Calculated properties

1. fluorinated m-HfO2(-111) with 18.3 F/nm², ligand transfer F* + SiCl4 → Cl* + SiFCl3, which hands Cl to a top Hf atom (originally bonded to 5 F and 3 O; already with 1 Cl in place of as many F), surface unit cell of 1.31 nm²: r²SCAN+rVV10 (remark: the starting surface has a lower form; the surface is metastable, as it has a lower form) Cl-Hf distance at the transition state (a bond that the reaction forms) 2.71 Å, Si-F distance at the transition state (a bond that the reaction forms) 1.84 Å, Si-Cl distance at the transition state (a bond that the reaction breaks) 2.26 Å, F-Hf distance at the transition state (a bond that the reaction breaks) 2.06 Å, lower bound on the transition state's imaginary frequency 24 cm-1